First-principles data

CGaW2 [R3m]
functional: SevenNet-0 (machine-learned potential)
remark: without LO-TO splitting
highest-frequency Γ mode without LO–TO splitting: 604 cm^-1